compound	symmetry	case	theory	remark	result
boron nitride	F-43m, #216	complex of a Be dopant on a B site and a Mg dopant on a B site	hybrid DFT (HSE06)	-	binding energy (positive if they attract) (Fermi level at the valence band's top) 0.94 eV; binding energy (positive if they attract) (Fermi level at mid-gap) -0.76 eV; binding energy (positive if they attract) (Fermi level at the conduction band's bottom) -0.76 eV; binding energy (positive if they attract) (between neutral defects) 1.01 eV
wurtzite aluminum nitride	-	complex of a Li dopant on an Al site and an O dopant on a N site	hybrid DFT (HSE06)	-	binding energy (positive if they attract) (Fermi level at the valence band's top) 0.49 eV; binding energy (positive if they attract) (Fermi level at mid-gap) 2.12 eV; binding energy (positive if they attract) (Fermi level at the conduction band's bottom) 1.20 eV; binding energy (positive if they attract) (between neutral defects) 5.75 eV
low quartz (silica)	-	complex of an As dopant on a Si site and a vacant O site	DFT (r2SCAN)	-	binding energy (positive if they attract) (As_Si(0) + v_O(0) → As_Si–v_O(0)) 2.30 eV; binding energy (positive if they attract) (As_Si(-1) + v_O(0) → As_Si–v_O(-1)) 1.22 eV
disilicon dinitride oxide	Cmc2_1, #36	complex of a vacant O site and interstitial H	DFT (r2SCAN)	the atom fills the vacancy	binding energy (positive if they attract) (v_O(0) + H_i(+1) → v_O–H_i(+1)) 0.90 eV
monoclinic hafnium oxide	-	complex of a Sc dopant on a Hf site and a Si dopant on a Hf site	hybrid DFT (HSE06)	some electrons of Sc_Hf–Si_Hf(-3) may be the host's own; some electrons of Si_Hf(-2) may be the host's own	binding energy (positive if they attract) (Fermi level at the conduction band's bottom) -0.16 eV
wurtzite GaN	P63mc	Si on Ga's site next to interstitial F	hybrid DFT (HSE06)	Si_Ga–F_i(+2) can rearrange into a lower defect; F_i can rearrange into a lower defect	binding energy (positive if they attract) (Fermi level at the valence band's top) -0.43 eV
α-Al2O3	R-3c	C on Al's site next to Cl on O's site	PBE0	C_Al–Cl_O(-2) can rearrange into a lower defect; C_Al–Cl_O(-2) has rearranged away from the named sites; C_Al–Cl_O can rearrange into a lower defect; the host may rearrange around C_Al(-3)	binding energy (positive if they attract) (C_Al(-3) + Cl_O(+1) → C_Al–Cl_O(-2)) 3.30 eV
diamond cubic silicon	-	complex of an As substitutional and interstitial O	hybrid DFT (HSE06)	-	binding energy (positive if they attract) (As_Si(+1) + O_i(0) → As_Si–O_i(+1)) 0.15 eV